Simulation summary

crystal  system  theory  remark  kinetic energy of the reflected hydrogen atom [eV]  final-to-initial energy ratio of scattered H [%]  angle of reflection θr of H relative to the normal [deg]  lab-frame scattering angle of reflected H w.r.t. its incident direction [deg]
Cl-Si(100)(2×1) with one Si-Cl bond on each dimer atom  one impact of a neutral 5 eV H atom, incident along the normal, on a line that passes 1.91 Å from Si 1.2 Å below the top and 0.14 Å from Si 2.5 Å below the top, slab at 0 K  r2SCAN molecular dynamics  not checked against measurements; one trajectory, not a mean  4.11  82.3  10  170